Simulation summary

At the DFT-LDA level, KCuF2 in R-3m (remark: doubtful: it includes the strain energy of another functional's geometry) shows a ΔH_f of -1.9 eV/atom.
According to r²SCAN, Ca2MnN2 in C2/m, No. 12 (remark: not the ground state; doubtful: the cell isn't fully relaxed) has a mean atomic volume of 15 A^3/atom.
At the r²SCAN level, CaGaAlS4 in P4/nbm, No. 125 shows a CBM effective mass of 0.39 m₀.
At the r²SCAN level, TaGeSi in C2/m, No. 12 shows a mean atomic volume of 15 A^3/atom.
According to SCAN+rVV10, V8NiPd in Cmmm, No. 65 (remark: doubtful: it includes the strain energy of another functional's geometry) has a ΔH_f of -0.1 eV/atom.
According to GGA-PBEsol, LaAu4Sn in P6/mmm, No. 191 (remark: without LO-TO splitting) has a highest phonon wavenumber at q = 0 (without LO–TO splitting) of 144 cm^-1.
According to HISS, NaBaAgHfSe4 in I-4, No. 82 has a mean atomic volume of 29 A^3/atom.
At the HSE level, Mg2SiSn in I4/mmm shows a computed bandgap energy of 0.0 eV.
At the HSE level, Y3GaO in Pm-3m, No. 221 shows a ν (Hill average) of 0.260, a speed of sound (longitudinal, polycrystalline) of 5.263 km/s, an isotropic aggregate V_S of 2.999 km/s and a Debye temperature from elastic constants of 362.2 K.
At the r²SCAN level, ordered HgS0.25Se0.75 in R3m, No. 160 shows a ΔH_f of -0.2 eV/atom.
According to HSE, ZrTaFeAl3 in R3m, No. 160 has a D(E) averaged from about 0.2 eV below to about 0.2 eV above E_F of 0.418 states/eV per atom, a spin polarization ratio near the Fermi energy of -24.62 % and a maximum spin magnetic moment on a single atom of 3.067 μB.
At the PET-OMAD-S (machine-learned potential) level, Ti5Pb in Cmmm, No. 65 shows a ΔH_f of -0.1 eV/atom.
According to r²SCAN, Na2YBiSe4 in P2/m (remark: doubtful) has a CBM effective mass of 0.33 m₀.
According to HSE, AuGaSe2O8 in C2/m, No. 12 has a computed minimum direct band gap of 3.002 eV.
According to WC, Mo2CSi in Pmm2, No. 25 has a ΔH_f of -0.1 eV/atom.
According to HISS, TaWSe3Te in P3m1, No. 156 has a D(E) averaged from about 0.2 eV below to about 0.2 eV above E_F of 0.376 states/eV per atom.